{"compound": "HfSn₂GeO₈", "space_group": "Cm", "system": "Hfᵢ⁰, 36-atom supercell", "method": "DD-r²SCANH+SOC", "calculated largest energy gap near the Fermi level [eV]": 3.469, "calculated occupied-unoccupied gap [eV]": 3.469}
{"compound": "NbV₅", "space_group": "P3̄m1", "system": "(101̄0)-oriented surface, 3.7 Å slab", "method": "AM05", "calculated electronic band gap [eV]": 0.00}
{"compound": "TiCu₉", "space_group": "C2/m", "method": "r²SCAN", "mean atomic volume [Å^3/atom]": 12.0}
{"compound": "Sc3Rh4Ga", "space_group": "R-3m", "system": "Cu substituting for Rh (8-fold site), 1 in 16", "method": "r²SCAN", "substitutional energy [eV]": 1.87}
{"compound": "MgY₂Zn₃", "space_group": "P3̄m1", "system": "Ti_Y (site 3 of 3), 1-in-12 replacement", "method": "HSE", "substitutional energy [eV]": 1.14}
{"compound": "WIr₂Al", "space_group": "P4/mmm", "method": "PET-MAD-S 1.6 (machine-learned potential)", "elastic constant C44 [GPa]": 169.1, "Hill-averaged Poisson ratio": 0.238, "isotropic aggregate V_P [km/s]": 4.996, "shear sound speed (polycrystalline) [km/s]": 2.928, "θ_D from elastic constants [K]": 398.7}
{"compound": "CaMg₅InGa", "space_group": "C2/c", "method": "rMS-RPBEl", "heat of formation [eV atom⁻¹]": -0.17}
{"compound": "perovskite zinc metagermanate", "space_group": "Pnma", "system": "Ag_Zn, 1-in-8 replacement", "method": "r²SCAN+rVV10", "substitutional energy [eV]": 4.07}
{"compound": "Ba₂VSeS₃", "space_group": "P2₁", "method": "r²SCAN", "mean atomic volume [Å^3/atom]": 28.4}
{"compound": "Ge2Si7C", "space_group": "R3m", "method": "GFN1-xTB (tight binding)", "mean density of states in a window of roughly ±0.4 eV centred on E_F [states/eV per atom]": 0.092}
{"compound": "Pt4I3Br9", "space_group": "P1", "method": "GGA-PBEsol", "mean atomic volume [Å^3/atom]": 28.0}
{"compound": "Cd₃Zn₂SeTe₄", "space_group": "F222", "system": "Br_Te (next to 2 Cd and 2 Zn), 1-in-12 replacement", "method": "HSE", "calculated largest energy gap near the Fermi level [eV]": 1.362, "calculated occupied-unoccupied gap [eV]": 0.000}
{"compound": "TiCr₃CuTe₈", "space_group": "R3m", "method": "SevenNet-l3i5 (machine-learned potential)", "mean atomic volume [Å^3/atom]": 26.3}
{"compound": "SrCu₂O₂", "space_group": "I4₁/amd", "system": "Se_O, 1-in-20 replacement", "method": "HSE", "substitutional energy [eV]": 2.12}
{"compound": "Hg₈S₆TeSe", "space_group": "Cm", "method": "r²SCAN+SOC", "remark": "doubtful: it includes the strain energy of another functional's geometry", "E_mix (ref. Hg₄S₃Te and Hg₄S₃Se, both Pm) [meV atom⁻¹]": 0.573}
{"compound": "CuInGeO4", "space_group": "Cc", "system": "Ga substituting for Ge, 1 in 4", "method": "PBEsol+DMFT", "highest long-lived on-site d-electron moment in the paramagnetic (PM) phase [Bohr magnetons]": 0.000, "maximum short-time (τ = 0) d-shell moment [Bohr magnetons]": 0.233}